formula & symmetry & functional & remark & E_mix (ref. CaPd3Au2 and YPd3Au2, both P6/mmm) [meV/atom] \\
\hline
CaYPd6Au4 & Immm & r2SCAN+SOC & doubtful: the cell and its end members may not have kept one structure & -2.668 \\